Simulation summary

low quartz (silica), H–Ge defect pair (Hᵢ–Ge(Si)), q = -1 / DFT-r2SCAN (remark: such values missed their lab check) / defect-induced change in the 1s binding energy of one oxygen atom 1.3 Å from the center of the defect (initial-state model, relative to the perfect crystal): -1.76 eV / defect-induced change in the 1s binding energy of one oxygen atom 1.7 Å from the center of the defect (initial-state model, relative to the perfect crystal): -2.23 eV / defect-induced change in the 1s binding energy of one oxygen atom 1.8 Å from the center of the defect (initial-state model, relative to the perfect crystal): -2.12 eV / defect-induced change in the 1s binding energy of one oxygen atom 2.1 Å from the center of the defect (initial-state model, relative to the perfect crystal): -1.83 eV / defect-induced change in the 2p binding energy of one silicon atom 2.9 Å from the center of the defect (initial-state model, relative to the perfect crystal): -1.25 eV / initial-state ΔE_B(Si 2p), defective minus perfect crystal, for a single atom 3.2 Å from the defect centre (lower signed value of 2 site types there): -1.43 eV